Within r²SCAN, an O atom (bonded to 2 In, 1 Ga and 1 Zn; 3.49 Å from the defect) at an O vacancy holding one H (charge +1; as H on metal; the missing O was bonded to 3 In and 1 Ga; nearest metals Ga at 1.9 Å, In at 2.2 Å, In at 2.4 Å, In at 2.6 Å and Zn at 3.3 Å) in InGaZnO4 (amorphous, low density, 5.53 g/cm³) (remark: such values missed their lab check; a learned potential made the glass; includes a lasting rearrangement of the glass) is found to have a ¹⁷O quadrupolar coupling constant C_Q of 1.95 MHz and a ηQ of 0.82.